First-principles data

| crystal | case | theory | remark | relative energy of the upright or heaped isomer with respect to the flat-lying isomer [eV] |
|---|---|---|---|---|
| a 2-atom Mg cluster on monolayer MoSe2 | unreacted with the surface | r2SCAN+rVV10 | this method missed its lab check | 0.35 |
| cluster of 6 indium atoms on the otherwise adsorbate-free (110) face of rutile TiO<sub>2</sub> | no reaction with the surface | PBEsol | the same calculation in r2SCAN+rVV10 missed its lab check; a larger cell may hold a lower, longer shape; depends on the slab's thickness; the flat form isn't level | -0.04 |